Calculations on 3R-TaSe2 [R3m] with LDA yield a density of states within about 0.2 eV of the Fermi energy of 0.802 states/eV per atom and a mean Fermi velocity ⟨vF⟩ of 2.658 10⁵ m/s. Calculations on Cu (copper) [Fm-3m, cubic] (under an applied pressure of 5 GPa) with LDA yield a density of states within about 0.2 eV of the Fermi energy of 0.280 states/eV per atom and a mean Fermi velocity ⟨vF⟩ of 11.41 10⁵ m/s. With GGA-PBE, we obtain for Pd3YGe [P4mm, tetragonal] (ε_biax = +2% in the (001) plane) a density of states within about 0.2 eV of the Fermi energy of 0.574 states/eV per atom, a strain energy Es of 4.721 meV/atom and an average in-plane stress (tensile positive) of 1.964 GPa. Calculations on Cd4CuAs3 [P-6m2, hexagonal] with PBE+D3(BJ) yield a density of states within about 0.2 eV of the Fermi energy of 0.316 states/eV per atom. With rSCAN, we obtain for Sn2WZrS4 [P-6m2, hexagonal] (ε_biax = +1.5% in the (0001) plane) a density of states within about 0.2 eV of the Fermi energy of 0.343 states/eV per atom. Calculations on an isolated sheet of Ge (germanium) with RPBE yield a density of states within about 0.2 eV of the Fermi energy of 0.160 states/eV per atom. With LDA, we obtain for Ti2BiLuO6 [P4/mmm, tetragonal] a density of states within about 0.2 eV of the Fermi energy of 0.591 states/eV per atom. Calculations on ordered Sn0.5Ge0.5Se2 [P-3m1, trigonal] (+1.2% [0001] uniaxial strain) with rev-vdW-DF2 yield a density of states within about 0.2 eV of the Fermi energy of 0.298 states/eV per atom, a strain energy Es of 0.238 meV/atom and a uniaxial stress σ (positive in tension) of 0.218 GPa. Calculations on fcc thorium (initial structure: I4/mmm) with r²SCAN yield a density of states within about 0.2 eV of the Fermi energy of 1.166 states/eV per atom, a mean Fermi velocity ⟨vF⟩ of 7.044 10⁵ m/s, a shear modulus (VRH average) of 41.71 GPa, a Young's modulus (Voigt–Reuss–Hill average) of 99.54 GPa, an elastic constant C11 of 85.04 GPa and an elastic constant C12 of 38.56 GPa. Experiment gives it a shear modulus of 28 GPa (fcc), a Young's modulus of 69.83 GPa (298 K, quasi-isotropic), a C11 of 75.3 GPa (single crystal, 298 K, adiabatic) and a C12 of 48.45 GPa (single crystal, 200 K). Calculations on MnCo [R-3m, rhombohedral] (with the lattice vectors of CoAl) with GGA-PBE yield a density of states within about 0.2 eV of the Fermi energy of 1.303 states/eV per atom, a mean Fermi velocity ⟨vF⟩ of 2.931 10⁵ m/s, a degree of spin polarisation around EF of 36.79 % and a maximum local spin moment of 2.401 μ_B. With PBE+D3(BJ), we obtain for NiPtTe2 [R3m, rhombohedral] (ε_biax = -0.5% in the (0001) plane) a density of states within about 0.2 eV of the Fermi energy of 0.511 states/eV per atom, a mean Fermi velocity ⟨vF⟩ of 7.110 10⁵ m/s, a strain energy Es of 0.414 meV/atom and an average in-plane stress (tensile positive) of -0.703 GPa. Calculations on half-Heusler BiPtDy with LDA (VWN) yield a density of states within about 0.2 eV of the Fermi energy of 3.597 states/eV per atom, a mean Fermi velocity ⟨vF⟩ of 0.454 10⁵ m/s, a degree of spin polarisation around EF of -94.18 % and a maximum local spin moment of 4.749 μ_B. With r²SCAN, we obtain for SiSeBr2 [C2/m] (on the lattice of SiTeBr2) a density of states within about 0.2 eV of the Fermi energy of 0.291 states/eV per atom. With r²SCAN, we obtain for Ti2ZrN3 [I4/mmm, tetragonal] (ε_biax = +2% in the (001) plane) a density of states within about 0.2 eV of the Fermi energy of 0.400 states/eV per atom, a strain energy Es of 15.72 meV/atom and an average in-plane stress (tensile positive) of 11.42 GPa. Calculations on MoNbSe3Te [P3m1, trigonal] (ε_biax = -1% in the (0001) plane) with r²SCAN+D3(BJ) yield a density of states within about 0.2 eV of the Fermi energy of 0.570 states/eV per atom, a strain energy Es of 3.074 meV/atom and an average in-plane stress (tensile positive) of -1.962 GPa. With GGA-PBEsol, we obtain for VIr3 [Pm-3m] a density of states within about 0.2 eV of the Fermi energy of 0.562 states/eV per atom, a mean Fermi velocity ⟨vF⟩ of 4.691 10⁵ m/s, a shear modulus (VRH average) of 235.8 GPa, a Young's modulus (Voigt–Reuss–Hill average) of 579.2 GPa, an elastic constant C11 of 585.9 GPa and an elastic constant C12 of 239.8 GPa.